Calculated properties

* ZnMg3S4 (Fmm2): r2SCAN50 computed band-gap energy 6.8 eV
* trigonal Rb2NaMnH6 (P-3m1, No. 164): PBEsol (remark: doubtful: the gap is so narrow that the bands may be crossed or inverted) computed band-gap energy 0.0 eV
* monoclinic ordered Mg0.5Hg0.25Zn0.25Te (Pm, No. 6): r2SCAN length of lattice vector a 7.834 Å, b lattice parameter 4.525 Å, c-axis length 7.855 Å
* tetragonal ordered Hg0.5Mg0.5S0.75Te0.25 (P4mm, No. 99): r2SCAN-L computed band-gap energy 0.0 eV
* cubic Ni7Si (Fm-3m, No. 225), germanium on the silicon site (Ge_Si), 1 out of 4: r2SCAN density of states N(E) averaged over approximately EF ± 0.4 eV 0.916 states/eV per atom, total spin magnetic moment of the cell 14.5 Bohr magnetons, max. atomic spin moment ms 0.837 Bohr magnetons
* Mo2RuNi, (100)-oriented slab, film thickness ca. 8 Å, Miller indices {110} in the underlying tetragonal lattice, Pt substitution at the outermost Ni positions: r2SCAN density of states N(E) averaged over approximately EF ± 0.2 eV 0.858 states/eV per atom
* β-W-type Nb3In, gold on the indium site (Au_In), 25% Au doping: HSE06 density of states N(E) averaged over approximately EF ± 0.4 eV 0.987 states/eV per atom
* MgYAl, (10-10) film, about 9 Å thick, with La for the outermost Y: HSE06 workfunction 3.1 eV
* monoclinic TlAsSe3 (P21, No. 4): PBEsol cell volume per atom 28 Å³ per atom
* trigonal ordered Cd0.75Hg0.25S0.5Te0.5 (P3m1, No. 156), (11-20)-oriented surface, film thickness 6.5 Å: BEEF-vdW computed band-gap energy 1.5 eV
* monoclinic InGaS3 (Cc, No. 9): HSE03 onset of the high-absorption region (α ≥ 10/μm) 3.720 eV, R(589 nm) 18.36 %, real refractive index (589 nm) 2.499, optical constant k at λ = 589 nm 0.001, real refractive index (193 nm) 2.520, optical constant k at λ = 193 nm 1.453
* trigonal VNbCSn (P-3m1, No. 164), zirconium on the vanadium site (Zr_V), 1 out of 8: vdW-DF2 (remark: doubtful: it includes the strain energy of another functional's geometry) ΔE_sub -0.7 eV